Computed values

underdense amorphous InGaZnO4 of density 5.53 g/cm³, O atom (bonded to 1 Ga and 3 Zn at 1.87 to 2.17 Å), no defects, quench #8 by HSE06 on r2SCAN geometries (remark: such values missed their lab check; a learned potential made the glass) -> ¹⁷O C_Q 4.81 MHz